Calculated properties

DFT (r2SCAN) gives a Ga atom (neighbours O at 1.80, 1.83 and 1.84 Å; H at 1.74 Å; nearest metal Zn at 2.93 Å; 1.74 Å from the defect) at an O vacancy holding one H (charge 0; as H on metal; the missing O was bonded to 2 Ga and 2 Zn; nearest metals Zn at 2.0 Å, Zn at 2.1 Å, Ga at 2.1 Å, Ga at 2.3 Å and Zn at 3.1 Å) in amorphous 1:3:6 indium-gallium-zinc oxide (remark: not checked against measurements; a learned potential made the glass; this method's Ga and In couplings were 30 to 70% too small in two measured radicals; the isotropic part lacks core polarization; this form is never the stable one in HSE06) a ⁶⁹Ga isotropic HFC constant of 57.8 MHz, a smallest-magnitude principal value of the ⁶⁹Ga hyperfine tensor of 51.3 MHz, a ⁶⁹Ga hyperfine tensor eigenvalue of second-largest magnitude of 51.6 MHz and a principal ⁶⁹Ga HFCC (largest in magnitude) of 70.6 MHz.

LAK on r2SCAN geometries gives a Ga atom (neighbours O at 1.84, 1.86 and 1.90 Å; nearest metal Zn at 3.14 Å; 1.94 Å from the defect) with the most spin in its sphere at an O vacancy holding one H (charge 0; as H on metal; the missing O was bonded to 1 In, 1 Ga and 2 Zn; nearest metals Zn at 1.8 Å, Ga at 1.9 Å, Zn at 2.1 Å, In at 2.6 Å and Zn at 3.3 Å) in amorphous 4:2:3 indium-gallium-zinc oxide (remark: not checked against measurements; a learned potential made the glass; it may ionize in a larger cell; the isotropic part lacks core polarization; this form is never the stable one in HSE06) a ⁶⁹Ga isotropic HFC constant of 2515 MHz, a smallest-magnitude principal value of the ⁶⁹Ga hyperfine tensor of 2450 MHz, a ⁶⁹Ga hyperfine tensor eigenvalue of second-largest magnitude of 2451 MHz and a principal ⁶⁹Ga HFCC (largest in magnitude) of 2645 MHz.

HSE06 on r2SCAN geometries predicts that a Ga atom (neighbours O at 1.89, 1.89 and 1.91 Å; H at 1.56 Å; nearest metal Ga at 2.78 Å; 1.56 Å from the defect) at an O vacancy holding one H (charge 0; as H on metal; the missing O was bonded to 1 Ga and 2 Zn; nearest metals Ga at 1.7 Å, Zn at 2.8 Å, Zn at 2.8 Å, In at 3.0 Å and In at 3.6 Å) in amorphous InGaZnO4 of low density (4.75 g/cm³) (remark: not checked against measurements; a learned potential made the glass; this method's Ga and In couplings were 30 to 70% too small in two measured radicals; the isotropic part lacks core polarization; this form is never the stable one in HSE06) has a ⁶⁹Ga isotropic HFC constant of 14.4 MHz, a smallest-magnitude principal value of the ⁶⁹Ga hyperfine tensor of 12.3 MHz, a ⁶⁹Ga hyperfine tensor eigenvalue of second-largest magnitude of 12.9 MHz and a principal ⁶⁹Ga HFCC (largest in magnitude) of 18.1 MHz.

HSE06 on r2SCAN geometries predicts that a Ga atom (neighbours O at 1.88, 1.91, 1.96, 2.01 and 2.04 Å; nearest metal Ga at 2.86 Å; 4.31 Å from the defect) at an O vacancy (charge +1; the missing O was bonded to 2 Ga and 1 Zn; nearest metals Ga at 1.8 Å, Zn at 1.9 Å, Ga at 2.2 Å, Ga at 2.7 Å and Zn at 3.3 Å) in non-crystalline Ga-Zn oxide of metal composition Ga:Zn = 2:1 (remark: not checked against measurements; a learned potential made the glass; this method's Ga and In couplings were 30 to 70% too small in two measured radicals; the isotropic part lacks core polarization; this form is never the stable one in HSE06) has a ⁶⁹Ga isotropic HFC constant of 83.0 MHz, a smallest-magnitude principal value of the ⁶⁹Ga hyperfine tensor of 80.0 MHz, a ⁶⁹Ga hyperfine tensor eigenvalue of second-largest magnitude of 80.0 MHz and a principal ⁶⁹Ga HFCC (largest in magnitude) of 90.0 MHz.

LAK on r2SCAN geometries predicts that a Ga atom (neighbours O at 1.84, 1.86 and 1.92 Å; H at 1.57 Å; nearest metal Ga at 3.25 Å; 1.57 Å from the defect) at an O vacancy holding one H (charge 0; as H on metal; the missing O was bonded to 3 In and 1 Ga; nearest metals Ga at 2.1 Å, In at 2.5 Å, In at 2.7 Å, In at 3.2 Å and In at 3.2 Å) in amorphous In-Ga oxide (In:Ga = 1:1) (remark: not checked against measurements; a learned potential made the glass; the isotropic part lacks core polarization; this form is never the stable one in HSE06) has a ⁶⁹Ga isotropic HFC constant of 123 MHz, a smallest-magnitude principal value of the ⁶⁹Ga hyperfine tensor of 115 MHz, a ⁶⁹Ga hyperfine tensor eigenvalue of second-largest magnitude of 116 MHz and a principal ⁶⁹Ga HFCC (largest in magnitude) of 137 MHz.

LAK on r2SCAN geometries gives the metal with the most spin at an O vacancy (charge +1) in non-crystalline In-Ga oxide of metal composition In:Ga = 1:5 (remark: not checked against measurements; a learned potential made the glass; the isotropic part lacks core polarization; such forms are almost never the stable ones; some sites may ionize in a larger cell; some sites aren't minima in HSE06) a mean isotropic hyperfine constant a_iso for ⁶⁹Ga over 22 sites where that is Ga of 2108 MHz, a minimum isotropic hyperfine coupling constant of ⁶⁹Ga over 22 sites where that is Ga of 1114 MHz, a maximum ⁶⁹Ga A_iso over 22 sites where that is Ga of 4158 MHz, a 1σ dispersion of A_iso(⁶⁹Ga) among 22 sites where that is Ga of 860 MHz and an isotropic ⁶⁹Ga hyperfine coupling (mean over the 19 sites where it's bonded to 3 O) of 2181 MHz.

HSE06 on r2SCAN geometries gives the metal with the most spin at an O vacancy (charge +1) in amorphous 1:2:1 indium-gallium-zinc oxide (remark: not checked against measurements; a learned potential made the glass; this method's Ga and In couplings were 30 to 70% too small in two measured radicals; the isotropic part lacks core polarization; such forms are almost never the stable ones; some sites aren't minima in HSE06) a mean isotropic hyperfine constant a_iso for ⁶⁹Ga over 25 sites where that is Ga of 2125 MHz, a minimum isotropic hyperfine coupling constant of ⁶⁹Ga over 25 sites where that is Ga of 757 MHz, a maximum ⁶⁹Ga A_iso over 25 sites where that is Ga of 4026 MHz and a 1σ dispersion of A_iso(⁶⁹Ga) among 25 sites where that is Ga of 996 MHz.

HSE06 on r2SCAN geometries gives a Ga atom (neighbours O at 1.84, 1.85 and 1.89 Å; nearest metal Zn at 2.94 Å; 1.62 Å from the defect) with the most spin in its sphere at an O vacancy with one H 3.2 Å away (charge 0; as H on metal; the missing O was bonded to 2 Ga and 1 Zn; the metals nearest to the vacant site are Ga at 1.6 Å, Zn at 1.7 Å, Zn at 2.6 Å, Ga at 3.1 Å and Ga at 3.2 Å) in amorphous Ga-Zn oxide (Ga:Zn = 1:1) (remark: not checked against measurements; a learned potential made the glass; this method's Ga and In couplings were 30 to 70% too small in two measured radicals; the isotropic part lacks core polarization; this form is never the stable one in HSE06) a ⁶⁹Ga isotropic HFC constant of 1998 MHz, a smallest-magnitude principal value of the ⁶⁹Ga hyperfine tensor of 1919 MHz, a ⁶⁹Ga hyperfine tensor eigenvalue of second-largest magnitude of 1920 MHz and a principal ⁶⁹Ga HFCC (largest in magnitude) of 2154 MHz.